Computed values

Calculations on MnFeB2 (space group Pmc21) with r²SCAN (remark: doubtful: it includes the strain energy of another functional's geometry) yield an enthalpy of mixing ΔH_mix from the Pnma end members MnB and FeB of -15.69 meV per atom.